We ran r2SCANh on triclinic Cd3Ga2O12Ti3 in P1, no. 1 (remark: without LO-TO splitting) and found that its highest-frequency Γ mode without LO–TO splitting is 797 cm^-1.